Computed values

| Formula | Space group | System | Method | Volume strain εV [%] |
|---|---|---|---|---|
| rhombohedral Pb4Mg3S7 | R-3m, No. 166 | at a pressure of 3 GPa | r2SCAN meta-GGA | -4.159 |
| tetragonal ordered In2.5Ga0.5Te4 | I-4, No. 82 | at a pressure of 0.5 GPa | r2SCAN meta-GGA | -1.641 |
| huntite-type Al3YB4O12 | - | at a pressure of 8 GPa | HSE06 hybrid DFT | -3.724 |
| tetragonal GeSe2 (germanium diselenide) | I-42d, No. 122 | at a pressure of 2 GPa | HSE06 hybrid DFT | -9.273 |